Within DFT (PBEsol), NiHg₂CdPb₂ (11-20) [R-3m, no. 166] (thickness t = 9.3 Å) is found to have an average nearest-neighbor distance of 2.687 Å, a slab thickness d between the centres of the outermost atoms of 7.752 Å and a min. internuclear distance of 2.571 Å.
Within DFT (PBEsol), ZrTiSi₄ (0 1 0) [Amm2, no. 38] (thickness t = 7.2 Å) is found to have an average nearest-neighbor distance of 2.488 Å, a slab thickness d between the centres of the outermost atoms of 5.932 Å and a min. internuclear distance of 2.374 Å.